DFT results

r2SCAN gives Ba₂Ag₄Zn₃Sn in P-4m2, #115 a mean Bader charge on barium atoms of 1.28 e, a mean Bader charge on silver atoms of -0.58 e, a mean Bader charge on zinc atoms of -0.01 e and a mean Bader charge on tin atoms of -0.19 e.
r2SCAN+U+rVV10 predicts that K₃MnCl₇ in P4/mbm, #127 has a mean Bader charge on potassium atoms of 0.88 e, a mean Bader charge on manganese atoms of 1.66 e and a mean Bader charge on chlorine atoms of -0.62 e.
r2SCAN gives Ti₁₂Sb₃Te in Pmmm, #47 a mean Bader charge on titanium atoms of 0.59 e, a mean Bader charge on antimony atoms of -1.80 e and a mean Bader charge on tellurium atoms of -1.66 e.
r2SCAN+rVV10 predicts that C₂H₂₀GaNO₁₄S₂ in P2₁, #4 has a mean Bader charge on nitrogen atoms of -1.10 e, a mean Bader charge on hydrogen atoms of 0.47 e, a mean Bader charge on gallium atoms of 2.11 e, a mean Bader charge on carbon atoms of 0.26 e, a mean Bader charge on oxygen atoms of -1.36 e and a mean Bader charge on sulfur atoms of 4.07 e.
r2SCAN predicts that FePd₂Pt₆ in P4₂/mnm, #136 has a mean Bader charge on iron atoms of 1.03 e, a mean Bader charge on palladium atoms of 0.05 e and a mean Bader charge on platinum atoms of -0.19 e.
r2SCAN gives Mn₂Pd₆Pt in C2/m, #12 a mean Bader charge on manganese atoms of 0.97 e, a mean Bader charge on palladium atoms of -0.23 e and a mean Bader charge on platinum atoms of -0.58 e.
r2SCAN predicts that Hf2Rh3Pd3 in Pmmm has a mean Bader charge on hafnium atoms of 1.80 e, a mean Bader charge on rhodium atoms of -0.62 e and a mean Bader charge on palladium atoms of -0.58 e.
r2SCAN gives Ti₃C₂N in Immm, #71 a mean Bader charge on titanium atoms of 1.83 e, a mean Bader charge on carbon atoms of -1.87 e and a mean Bader charge on nitrogen atoms of -1.75 e.
r2SCAN predicts that TlAlF₄ in I4/mcm, #140 has a mean Bader charge on thallium atoms of 0.90 e, a mean Bader charge on aluminum atoms of 2.65 e and a mean Bader charge on fluorine atoms of -0.89 e.
r2SCAN predicts that Co4InS8 in F-43m has a mean Bader charge on cobalt atoms of 0.80 e, a mean Bader charge on indium atoms of 1.30 e and a mean Bader charge on sulfur atoms of -0.56 e.
r2SCAN+rVV10 gives K2PuS3 in C2/m a mean Bader charge on potassium atoms of 0.80 e, a mean Bader charge on plutonium atoms of 1.98 e and a mean Bader charge on sulfur atoms of -1.20 e.
r2SCAN predicts that ZrNi₉Sn₂ in P4/mmm, #123 has a mean Bader charge on zirconium atoms of 1.57 e, a mean Bader charge on nickel atoms of -0.30 e and a mean Bader charge on tin atoms of 0.56 e.
r2SCAN+rVV10 predicts that SnSbTeSe₂ in P2₁/m, #11 has a mean Bader charge on tin atoms of 0.99 e, a mean Bader charge on antimony atoms of 0.82 e, a mean Bader charge on tellurium atoms of -0.44 e and a mean Bader charge on selenium atoms of -0.68 e.
r2SCAN gives VW₃Mo₈ in Immm, #71 a mean Bader charge on vanadium atoms of 0.81 e, a mean Bader charge on tungsten atoms of -0.17 e and a mean Bader charge on molybdenum atoms of -0.04 e.
r2SCAN predicts that PtGe4 in P4/nbm has a mean Bader charge on platinum atoms of -1.04 e and a mean Bader charge on germanium atoms of 0.26 e.
r2SCAN+rVV10 gives Ba₂Cu₂ThSe₅ in C2/m, #12 a mean Bader charge on barium atoms of 1.45 e, a mean Bader charge on copper atoms of 0.32 e, a mean Bader charge on thorium atoms of 2.17 e and a mean Bader charge on selenium atoms of -1.14 e.